When trimethylgallium adsorbed on a full inhibitor layer of aniline (bound by aniline + OH* → C6H6N* + H2O; 4.2 per nm²) on non-crystalline HfO₂ with 6.7 surface OH groups per square nanometer (1.19 nm² cell, gas at 10 Pa) is calculated with transition-state theory on optB88-vdW//r²SCAN+rVV10 (remark: not checked against measurements; one patch of a glass that a learned potential made; with estimated vibrations), the log10 θeq of the intact molecule at 250 °C, neglecting reactions is -6.7.